Se2S (P21, no. 4), Cl_{Se} (site 2 of 2), 1 in 24 by LDA (remark: doubtful: it includes the strain energy of another functional's geometry) → substitution energy E_sub 0.77 eV
Zn2SiO4-V, As_{Zn} (site 2 of 3), 1 in 8 by r²SCAN → substitution energy E_sub 4.76 eV
K2CdP2O7 (C2/c, no. 15), F_{O} (site 3 of 4), 1 in 14 by PBEsol → substitution energy E_sub 1.59 eV
Ag3In (C2/m, no. 12), Sn_{In}, 1 in 8 by PBEsol → substitution energy E_sub 0.19 eV
Nb2Fe3Co (R-3m, no. 166), Ga_{Co}, 1 in 4 by HSE06 (remark: doubtful: it includes the strain energy of another functional's geometry) → substitution energy E_sub -0.11 eV
Ti5Si3 (P63/mcm, no. 193), Sb_{Ti} (15-fold site), 1 in 20 by r2SCAN+SOC → substitution energy E_sub 2.83 eV
ilmenite-type ZnTiO3 (R-3), Pb substituting for Ti, 1 in 8 by r²SCAN → substitution energy E_sub 7.81 eV
Zr3Au3Cu2 (P-62m, no. 189), Nb_{Zr}, 1 in 9 by r²SCAN → substitution energy E_sub 1.16 eV
Ca5Al4 (C2/m, no. 12), Si_{Al} (next to 1 Al), 1 in 16 by r²SCAN → substitution energy E_sub -0.85 eV
ordered InP0.2As0.6Sb0.2 (C2, no. 5), Ge_{As} (site 2 of 3), 1 in 9 by SCAN+rVV10 (remark: doubtful: it includes the strain energy of another functional's geometry) → substitution energy E_sub 1.28 eV
TiSi2C3 (Imm2, no. 44), Ga_{Si}, 1 in 10 by PBEsol (remark: doubtful: the cell isn't fully relaxed) → substitution energy E_sub 2.40 eV
Tl4Br3At (Cmmm, no. 65), Cd_{Tl} (next to 2 At and 4 Br), 1 in 16 by PBEsol → substitution energy E_sub 1.26 eV
ordered Sn0.75Ge0.25S0.25Se1.75 (P3m1, no. 156), Br_{Se} (site 6 of 7), 1 in 21 by PET-OMat-S+D3(BJ) (machine-learned potential) → substitution energy E_sub -0.66 eV
ordered In0.25Ga0.75P0.5As0.5 (P-4m2, no. 115), Ge_{P}, 1 in 8 by HSE06 → substitution energy E_sub 1.76 eV
CaYSe2 (P4/mmm), Pb substituting for Ca, 1 in 8 by HSE06 → substitution energy E_sub 3.82 eV
ZrNi4In (F-43m, no. 216), Au_{Ni}, 1 in 16 by MACE-MPA-0 (machine-learned potential) → substitution energy E_sub 0.39 eV
ordered In0.625Ga0.375P0.5As0.5 (P3m1, no. 156), Al_{In} (site 3 of 5), 1 in 15 by PET-MAD-S 1.6 (machine-learned potential) → substitution energy E_sub -0.60 eV
ordered Mg0.5Cd0.5S0.75Se0.25 (P3m1, no. 156), Hg_{Cd} (next to 1 S and 3 Se), 1 in 8 by HSE06 (remark: doubtful: it includes the strain energy of another functional's geometry) → substitution energy E_sub 0.97 eV
tetradymite-type Bi2Se2Te, Zn_{Bi}, 1 in 14 by r2SCAN+rVV10 → substitution energy E_sub 0.44 eV
ZnVO3 (Cmcm, no. 63), N_{O} (4-fold site), 1 in 18 by r²SCAN → substitution energy E_sub 3.40 eV
La8P3NS3 (R-3m, no. 166), Cl_{S}, 1 in 6 by r2SCAN+SOC (remark: doubtful: it includes the strain energy of another functional's geometry) → substitution energy E_sub 0.72 eV
CaBi2O4 (C2/m, no. 12), Sb_{Bi}, 1 in 8 by r2SCAN+rVV10 → substitution energy E_sub -0.37 eV
ordered Cd0.375Zn0.625S0.75Te0.25 (P3m1, no. 156), P_{S} (site 2 of 6), 1 in 18 by PBEsol → substitution energy E_sub 1.94 eV
lautite (CuAsS), Br_{S}, 1 in 8 by PBEsol → substitution energy E_sub 0.76 eV